We ran DFT-r2SCAN on a Zn atom (bonded to 3 O and 1 H; to 4 O without the defect; 1.71 Å from the defect) at an O vacancy holding one H (charge +1; as H on metal; the missing O was bonded to 1 Ga and 3 Zn; nearest metals Zn at 1.7 Å, Zn at 1.9 Å, Zn at 2.1 Å, Ga at 2.7 Å and In at 3.5 Å) in amorphous In-Ga-Zn-O (In:Ga:Zn = 1:2:1) (remark: such values missed their lab check; a learned potential made the glass) and found that its QCC C_Q for Zn-67 is 23.7 MHz and its ηQ is 0.58.
When the reaction MoCp(CO)2(NO)* → MoCp(CO)(NO)* + CO* on Mo(110) precovered with 1.7 (Cp) per nm² (1.75 nm² cell) is calculated with harmonic transition-state theory on RPBE//rev-vdW-DF2 (remark: may be too fast, as any rise to the separated fragments isn't counted), the log10 of the reactive sticking coefficient at 300 °C, neglecting site blocking by the layer is 0.0.
When polar orthorhombic (Pca21) Hf₀.₅Zr₀.₅O₂ with Sc on 12.5% of the cation sites and compensating vacancies on 3.12% of the O sites (fully relaxed (zero stress), one Hf₁₄Zr₁₄Sc₄O₆₂ SQS realization, single ferroelectric domain, Voigt axes 1 ∥ long lattice vector and 3 ∥ P counted from fluorite) is calculated with DFT-r2SCAN (remark: not checked against measurements; functionals disagree widely), the piezoelectric modulus d33 is 0.0 pm/V and the effective d33,f of a film clamped by its substrate, along c is -0.98 pm/V.
We ran CCSD(T)//PBE0-D3(BJ) on the gas-phase reaction HiPr-amd → CH3CH(CH3)NHC(CH3)NCHCH3 + CH3 (HiPr-amd: N,N'-diisopropylacetamidine) (remark: not checked against measurements) and found that its reaction enthalpy at 298 K is 318.6 kJ mol⁻¹.
We ran PBE0-D3(BJ)//ωB97X-D3(BJ) on the gas-phase dissociative electron attachment e⁻ + SnMe2(CF3) → SnMe2⁻ + CF3 (remark: not checked against measurements) and found that its thermochemical reaction threshold ΔE(0 K) is 0.88 eV.
We ran HISS on a Ti substitutional on Hf (Ti_{Hf}) in baddeleyite-type HfO₂ (total magnetization (μB): 0 for q = 0, 1 for q = -1) and found that its generalised configuration coordinate offset ΔQ between the 0 and -1 charge states is 1.58 amu^½ Å and its peak atomic displacement for the 0/-1 charge-state pair is 0.13 Å.
We ran r2SCAN-D4//ωB97X-D3(BJ) on the gas-phase dissociative electron attachment e⁻ + HfEt(NMe2)2 → HfEt(NMe2)⁻ + NMe2 (remark: not checked against measurements) and found that its thermochemical reaction threshold ΔE(0 K) is 3.61 eV.
We ran RPBE ΔSCF on r2SCAN+rVV10 geometries on a C atom (bonded to 3 H and Si; one of 3 alike) of intact adsorbed SiMe3Cl on clean RuAl(110) slab (adsorbed at a surface density of 1.00 × 10¹⁴ per cm²) (remark: not checked against measurements; at best metastable, as a reacted form is lower; the hole is probably overscreened in this small cell; a charge-transfer final state, so the main line may lie higher) and found that its chemical shift of the carbon 1s binding energy relative to C with 3 H and one Si as neighbours in chlorotrimethylsilane vapour, with the surface's pre-adsorption work function added is -0.22 eV.
We ran CCSD(T) with measured sublimation enthalpies on the reaction Ru(acac)2(CO)2(g) + 2 CH3OH(g) → Ru(s) + 9/2 C2H4(g) + 3 CO2(g) + 2 HCHO(g) (acac: acetylacetonate) and found that its ΔH_rxn(298 K) is 3.47 eV.
When gadolinium-doped wurtzite GaN (8.33% of cation sites) (film orientation (0001), -1% biaxial strain, Ga₄₄Gd₄N₄₈ simulation cell, one quasi-random structure) is calculated with DFT-PBEsol (remark: not checked against measurements), the kt² is 2.0 %.
We ran DFT-PBEsol on diffusion of the Co self-interstitial in bulk CoAl (remark: the same calculation in r2SCAN missed its lab check; not relaxed in its magnetic state) and found that its migration activation energy is 0.44 eV.
We ran ωB97M-V//ωB97X-D3(BJ) on gaseous IrF2 (name: iridium difluoride) (remark: the doublet is spin-contaminated, so the true gap may differ much) and found that its electronic spin-state splitting E_doublet − E_quartet is 0.39 eV.
We ran RPBE//rev-vdW-DF2 on Mo(HBr)NBr* dissociation to MoNBr* + HBr* on β-Mo₂N(001) (Mo/N termination) and found that its activation energy (Ea) relative to the adsorbed reactant state is 0.39 eV.
We ran r2SCAN+rVV10 on a C atom (bonded to H, 2 C and Mn; C-C 1.41 to 1.43 Å, C-Mn 2.14 Å; one of 2 alike) of gaseous tricarbonyl(methylcyclopentadienyl)manganese (Mn(MeCp)(CO)3) (single molecule in vacuum) and found that its length of the C–H bond is 1.08 Å.
When Zn at a Σ = 13 (320)[001] symmetric tilt GB in face-centred cubic Cu (Γ = 1/0.69 atoms/nm²) is calculated with DFT-PBEsol (remark: only its sign in r2SCAN was checked against measurements), the solute-induced change in the work of separation per solute atom in the Rice-Wang model, lowest-energy site on either fracture surface (negative = embrittling) is -0.16 eV.
When P-substituted SiGe (F-43m, 3.7% P occupancy on the Ge site, 8.7×10²⁰ cm⁻³) (chemically ordered alloy, periodic neutral impurities, r2SCAN lattice of the undoped host, spin-orbit coupling neglected) is calculated with HSE06 on r2SCAN geometries (remark: not checked against measurements; the Fermi level is uncertain), the electron Fermi energy referenced to the conduction band edge is 0.259 eV.